DFT results

When In2Ga2AsSb3 (Pmm2, orthorhombic) is calculated with HSE12s+SOC (remark: doubtful: the gap is so narrow that the bands may be crossed or inverted), the calculated lowest direct bandgap is 0.075 eV.
We ran DD-r2SCANH on ordered ZnS0.5Se0.5 (P3m1, trigonal) (at p = 2 GPa) and found that its calculated lowest direct bandgap is 3.161 eV.
We ran DD-r2SCANH on CsRbAu2O4 (cesium rubidium gold oxide) (Amm2, orthorhombic) (at p = 1 GPa) and found that its calculated lowest direct bandgap is 5.302 eV.
We ran PBEsol+D3 on K2PbGeBr6 (R3, rhombohedral) (at p = 3 GPa) and found that its calculated lowest direct bandgap is 1.788 eV.